{"formula": "Nb12Se3S", "sg": "Fm-3", "xc": "PBEsol+DMFT", "theoretical band gap [eV]": 0.00}
{"formula": "InAgMgSeS2", "sg": "Cm", "xc": "DFT-LDA", "remark": "doubtful: it includes the strain energy of another functional's geometry", "formation enthalpy [eV/atom]": -0.73}
{"formula": "Y6As2PS3", "sg": "P-1", "xc": "hybrid DFT (HSE06)", "electronic density of states near the Fermi level (within about 0.4 eV) [states/eV per atom]": 0.262}
{"formula": "Rh3W", "sg": "P63/mmc", "case": "Sr(Rh) center, 16.7% Sr", "xc": "DFT (PBEsol)", "electronic density of states near the Fermi level (within about 0.4 eV) [states/eV per atom]": 0.750}
{"formula": "VZr2Te6", "case": "v(Te)[0] center (next to 1 V and 2 Zr) in a sheet, 27-atom cell", "xc": "DFT (PBEsol)", "electronic density of states near the Fermi level (within about 0.4 eV) [states/eV per atom]": 0.595, "spin polarization P close to the Fermi level [%]": 35.12, "largest single-site spin moment (m_max) [Bohr magnetons]": 1.534}
{"formula": "W3Zr2HfN6", "sg": "P3", "xc": "DFT (PBEsol)", "formation enthalpy [eV/atom]": -1.20}
{"formula": "Zn2Ir4ZrHf", "sg": "P4/mmm", "case": "V(Ir)[0] center, 32-atom cell, from the pure elements", "xc": "DFT (r2SCAN)", "defect formation energy [eV]": 1.57}
{"formula": "MoW3", "sg": "P4/nmm", "case": "(100) slab, 9.4 Å film", "xc": "DFT (PBEsol)", "surface energy [J m⁻²]": 4.14}
{"formula": "MnMgF4", "sg": "C2/c", "case": "(110) slab, 9.2 Å film", "xc": "r2SCAN+rVV10", "ionization potential (IP) [eV]": 5.70}
{"formula": "Ca2V2O7", "sg": "C2/m", "case": "(110) surface, 5.6 Å film", "xc": "DFT (r2SCAN)", "electron affinity χ [eV]": 3.51}
{"formula": "SnPbCdZnK4", "sg": "Cm", "xc": "DFT (PBEsol)", "K_0 [GPa]": 15}
{"formula": "H2MnPCO6", "sg": "C2/m", "case": "As(P) center, 1 in 4", "xc": "DFT (r2SCAN)", "total spin magnetic moment of the cell [Bohr magnetons]": 20, "largest single-site spin moment (m_max) [Bohr magnetons]": 4.423}